Sn/1H-MoTe$_{2}$ monolayer with one upper-face Te monovacancy (one Sn atom, no substrate) (binding site reached from above, in-plane periodic sheet, 62 atoms per cell excluding the adatom) was studied in HSE06+rVV10 on r2SCAN+rVV10 geometries, where its E$_{HOMO}$ − E$_{vac}$ (atom side) equals -5.37 eV and its ε$_{LUMO}$ relative to E$_{vac}$ on the atom's side equals -4.40 eV.
the aqueous reaction H3PO4 + Al(OH)2(NHAlF2(H2O))(H2O) → P(O)(OH)2(OAlF2(H2O)) + Al(OH)2(NH2)(H2O) (1 molar in pure water, molecules treated as undissociated, explicit solvent omitted) was studied in ωB97M-V/C-PCM//B3LYP-D4 (remark: checked against only a few measurements), where its Gibbs free energy of reaction at 25 °C equals -61.5 kJ/mol.
Within HSE06 on r2SCAN geometries, heavily doped InAs (F-43m) with 3.12% substitution of As by Cl ([Cl] = 5.6×10²⁰ cm⁻³) (periodic array of neutral dopants, at the undoped r2SCAN+rVV10 lattice, site symmetry mm2, no spin-orbit coupling) (remark: not checked against measurements; the host is distorted throughout the cell; the conduction band edge is ill-defined) is found to have a dopant-induced shift of the lowest CBM sublevel of -0.964 eV, a spectral weight of the lowest level of the split conduction band edge of 18 %, a shift of the second-lowest split CBM level upon doping of -0.359 eV, a spectral weight of the second-lowest sublevel of the split CBM of 7 %, a doping-induced conduction band edge shift ΔE$_{c}$ for the third split level from the bottom of 0.284 eV and a third-lowest split CB-edge level spectral weight of 66 %.
H$_{3}$PO$_{4}$ attack on Ge(GeH$_{3}$)$_{3}$–OH (molecular model of germanium) in water with cleavage of the Ge–O bond (3 additional explicit H₂O, etchant at 1 mol L⁻¹, associative reaction path) was studied in PBE0-D3(BJ)/SMD//B3LYP-D4 (remark: this method missed its lab check; the change with temperature is unreliable; rough, as its top isn't a saddle), where its log10 of the pseudo-first-order Eyring rate constant per bond in s⁻¹ at 80 °C and 1 mol/L etchant equals 3.9.
Within DFT-r2SCAN, an extra Ar atom in amorphous TaN (in one cell, at the most stable site, with nearby atoms N 2.69, N 2.74, N 2.74, N 2.75, N 2.78, N 2.80, Ta 2.93, Ta 2.94, Ta 2.98, N 3.09, Ta 3.09, Ta 3.10, Ta 3.13, Ta 3.35, Ta 3.36, Ta 3.42 Å away) (remark: a most stable site has a host atom moved to another place, and a lower one may have been missed; a learned potential made the glass) is found to have a lowest of the three normal-mode frequencies of argon in a rigid host of 194 cm-1, an Ar vibrational frequency (host atoms fixed, middle of three modes) of 201 cm-1 and a vibrational frequency ν$_{max}$ of Ar (highest of 3 modes, fixed host) of 265 cm-1.
Substitutional Os on the Zr site (OsZr) in monoclinic zirconium dioxide [P2$_{1}$/c, No. 14] (charge +1, spin 3/2, about C1 symmetry, nucleus: Zr with 7 O at 2.04 to 2.35 Å, 3.38 Å from the atom with the most spin) was studied in DFT-HSE06, where its spin density integrated over the atom's Voronoi cell equals 0.007 electrons, its site-projected net spin of s character (PAW sphere) equals 0.003 electrons, its atomic p spin population ρ$_{p}$ (PAW sphere) equals 0.001 electrons and its d contribution to the site's PAW-sphere spin magnetisation equals 0.004 electrons.
the W_Hf defect near the amorphous HfO$_{2}$/1L WS$_{2}$ interface (2.3 Å into the amorphous HfO2 from interface 1, at a site bonded to 6 O, Fermi level at the VBM of monolayer WS2, against bcc W and hcp Hf) was studied in r2SCAN+rVV10 (remark: one site in one model; not converged with the cell's size; not checked against measurements), where its formation energy of the defect with charge q = +2 equals 1.74 eV.
Within RPBE, an ordered alloy with Bi on 1 of 16 W sites in W [Im-3m] (neutral W15Bi cell of symmetry Pm-3m) is found to have an average cell edge a reduced to the host unit cell of 3.223 Å.
Substitutional Hf on the Si site neighboring substitutional Hf on the Si site (HfSi–HfSi) in β-silicon nitride [P6$_{3}$/m, No. 176] (defect charge of -2) was studied in DFT-r2SCAN, where its net Bader charge of one nitrogen atom located 2.9 Å from the centre of the defect equals -2.32 e, its net Bader charge of one nitrogen atom located 3.1 Å from the centre of the defect equals -2.15 e, its net Bader charge of one nitrogen atom located 3.2 Å from the centre of the defect equals -2.18 e, its net Bader charge of one nitrogen atom located 3.3 Å from the centre of the defect equals -2.17 e, its net Bader charge of one silicon atom located 3.6 Å from the centre of the defect equals 3.06 e and its net Bader charge of one silicon atom located 3.8 Å from the centre of the defect equals 3.08 e.
Within r2SCAN on r2SCAN+rVV10 geometries, a C atom (in C2H5Zn; bonded to 3 H and C) of the adsorbed product of the step Si-H* + ZnEt2 → Si-ZnEt* + C2H6 on Si$_{0.5}$Ge$_{0.5}$(100)-(2×1):H with one H per dimer atom (surface coverage 0.82 nm⁻²) (remark: one random arrangement of the alloy; the product may have lower forms) is found to have a ground-state Bader charge of C of 0.04 e, a QTAIM charge of C in the presence of the core hole, including the hole's charge of -1.07 e and an increase in the adsorbate's Bader electron population with the core hole (an overestimate of the charge transfer) of 0.24.
Within r2SCAN+rVV10, a 3-atom Nb cluster on Si(111), with one CH3 on each top Si atom (remark: this method missed its lab check; reactions weren't searched for, so a lower one may exist) is found to have an energy of a surface-bond-breaking form relative to the ground-state intact form of -5.80 eV.
F on O's site next to La on Hf's site in HfO2 [Pca21] (charge +1, spin 1/2, on the O site with 3 Hf at a mean 2.10 Å, about C1 symmetry, nucleus: Hf with 7 O at 2.02 to 2.26 Å, 2.1 Å from the atom with the most spin) was studied in DFT-HSE06 (remark: a lower, rearranged state exists; the electron may be partly the host's own; the isotropic part lacks core polarization), where its isotropic hyperfine coupling constant of ¹⁷⁷Hf equals -25.4 MHz and its ¹⁷⁷Hf anisotropic hyperfine parameter b (A∥ = a + 2b) equals -0.85 MHz.
AlH3(N(CH3)3) adsorbed on Al-terminated θ-CuAl2(001) precovered with 2.2 hfac per nm² (1.83 nm² cell, hfac: hexafluoroacetylacetonate) was studied in RPBE//rev-vdW-DF2 (remark: the same calculation in rev-vdW-DF2 missed its lab check on clean surfaces; the surface itself rearranges; the layer rearranges into a lower form than its reference; the layer has a lower arrangement that the search missed; the search may have missed a lower arrangement of the layer), where its E$_{ad}$ (negative = bound) equals -0.37 eV.
Within DFT-r2SCAN, Au migration by the interstitial mechanism in Pd2Si [P-62m] is found to have a net Bader charge of the Au atom in the transition state of -0.46 e, an Au magnetic moment at the saddle point of 0 μB, a defect relaxation volume in the saddle-point configuration of 35.6 Å3, a d$_{min}$(Au-Si) at the TS of 2.43 Å and a d$_{min}$(Au-Pd) at the TS of 2.57 Å.
the elementary step CH$_{3}$CH$_{2}$OH* → CH$_{3}$CHOH* + H* on Cl-covered Ir(111) with 7.8 preadsorbed Cl atoms per nm² (slab area 1.03 × 10⁻¹⁴ cm² per cell) was studied in r2SCAN+rVV10//rev-vdW-DF2 (remark: the same calculation in rev-vdW-DF2 missed its lab check on clean surfaces' barriers; the layer rearranges into a higher form than its reference, and a lower one may exist; the search may have missed a lower arrangement of the layer; the barrier may be too low, as DFT didn't follow the whole path), where its forward activation barrier from the adsorbed reactant equals 1.17 eV.
Within DFT-r2SCAN, a near-interface Si dangling bond backed by three Si, SiO$_{2}$ on Si(001), model 3 (0.8 Å into the Si from interface 2, total charge 0, reaction: Si• + NH3 → Si-NH2 + H) (remark: one path at one site in one model; the bonds that change differ from those named; the released atom ends up bonded, not free; the products have a lower arrangement; not checked against measurements) is found to have an activation energy of the reverse reaction of 0.75 eV.
Within ωB97M-V/C-PCM//B3LYP-D4, the aqueous oxidation of the Si-H bond of SiH-H on an edge of a ten-atom cage cut from silicon and capped with H, as on a (100) face (a cluster model of silicon) by H2SO5 (one-step oxidation by 1 molar preassociated etchant with 3 added explicit waters) (remark: this method missed its lab check; B3LYP-D4 and ωB97M-V disagree, so the saddle may be misplaced; probably too high, as this functional overestimates saddles with a long O-O bond) is found to have an effective activation Gibbs energy at 25 °C (maximum rise above the lowest preceding minimum, reactants included) of 152.1 kJ/mol and a log10 of the per-bond transition state theory rate in s⁻¹ at 25 °C with 1 M preformed etchant complex of -13.9.
Within rev-vdW-DF2, an ordered monolayer of the alkyne C10H18 (R-C≡CH → RCC* + ½ H2, R = octyl) on (111) face of bare nickel (3.85 molecules/nm², 1 per cell) (remark: not checked against measurements) is found to have a grafting energy per molecule from the vapour onto the ungrafted surface (favourable when negative) of -2.48 eV, an area-normalised energy of reaction between the uncoated substrate and the vapour (negative when exothermic) of -9.5 eV/nm² and a Φ$_{bare}$ of 5.37 eV.
Within DFT-r2SCAN, defect complex V_O + 2 Cl near the heterointerface of an amorphous SiO$_{2}$ film on amorphous InGaZnO$_{4}$ (1.3 Å into the a-InGaZnO$_{4}$ from interface 1) (remark: one site in one model; a metastable level in HSE06; the glass itself may hold the carrier; its depth differs with its charge; the same calculation in HSE06 missed its lab check) is found to have an ε(+1/0) − E$_{VBM}$, a-InGaZnO$_{4}$ of 0.29 eV.
the reaction Al(Me-amd)I2* → Al(Me-amd)I* + I* on Al-terminated NiAl(100) (Me-amd: N,N'-dimethylacetamidinate) was studied in r2SCAN+rVV10//rev-vdW-DF2 (remark: this method puts whole depositions too far uphill; a bond is so stretched that an adsorbate may be little more than its pieces), where its reaction energy relative to isolated adsorbed species, without coadsorbate interactions equals -0.39 eV.
Ga at the Cu(111)/TaN(0001) coincidence interface with N-terminated WC-type TaN (solute on an Cu site 0.8 Å from the interface, one per 0.66 nm², 4:3 cell match, 30° rotation, TaN strain -0.6% and -0.6%) was studied in DFT-r2SCAN (remark: not checked against measurements; an idealized interface, with no sites tried inside the TaN), where its segregation energy relative to a substitutional site in bulk Cu (negative = favorable segregation) equals 0.16 eV.
Within r2SCAN on HSE06 geometries, a B-site vacancy neighboring interstitial H (V$_\text{B}$–H$_\text{i}$) in boron nitride [F$\bar{4}$3m, No. 216] (charge -1, spin 1/2, about Cs symmetry, nucleus: B with 4 N at 1.52 to 1.58 Å, 1.52 Å from the atom with the most spin) (remark: in a test radical the isotropic part was over 25% off the all-electron value) is found to have a ¹¹B isotropic HFCC of -20.7 MHz and an axial part b of the boron-11 hyperfine tensor (where A∥ = a + 2b) of 2.27 MHz.
the reaction Co(acac)3(g) + Si2H6(g) → CoSi2(s) + 3 CH3CCH(g) + 6 CO(g) + 15/2 H2(g) (acac: acetylacetonate) was studied in optB88-vdW//rev-vdW-DF2 (remark: this method missed its lab check, putting depositions too far uphill), where its reaction energy (electronic) equals 13.19 eV, its free energy change of the reaction at 200 °C, 1 bar of each gas equals 1.36 eV, its free energy change of the reaction at 300 °C, 1 bar of each gas equals -0.73 eV and its free energy change of the reaction at 400 °C, 1 bar of each gas equals -2.83 eV.
Within DFT-HSE06, Pd on Ga's site in zinc-blende GaAs [F-43m] (charge 0, spin 3/2, about Td symmetry, nucleus: As with 3 Ga at 2.45 Å and 1 Pd at 2.46 Å, 2.46 Å from the atom with the most spin, mean of 4 alike) (remark: the ground state is unsure; the isotropic part lacks core polarization; in a test radical the isotropic part was over 25% off the all-electron value) is found to have a ⁷⁵As principal hyperfine coupling constant of smallest magnitude of 47.4 MHz, a ⁷⁵As hyperfine principal component A$_{2}$ (ordered by magnitude) of 47.4 MHz and a ⁷⁵As principal hyperfine coupling constant of largest magnitude of 131 MHz.